DFT results

HSE06 run on LiCrHfS4 (space group Imma) finished: calculated minimum direct band gap = 2.16 eV, calculated band-gap energy (incl. SOC) = 2.12 eV
r²SCAN+rVV10 run on monoclinic C7H9FO2 (space group #15) finished: calculated minimum direct band gap = 2.80 eV
HSE06 run on monoclinic C16H14CdN6 (space group #14) finished: calculated minimum direct band gap = 2.90 eV, calculated band-gap energy (incl. SOC) = 2.90 eV
HSE06 run on orthorhombic WOTe7Cl5 (space group #54) finished: calculated minimum direct band gap = 1.39 eV